| compound | case | method | minimum Mo–Se interatomic distance in charge state +3 [Å] | minimum Mo–Zn interatomic distance in charge state +2 [Å] | minimum Mo–Zn interatomic distance in charge state +1 [Å] | minimum Mo–Zn interatomic distance in charge state 0 [Å] |
|---|---|---|---|---|---|---|
| ZnSe | molybdenum at an interstitial site (Mo_{i}) | DD-RSH-CAM | 2.72 | 2.64 | 2.60 | 2.59 |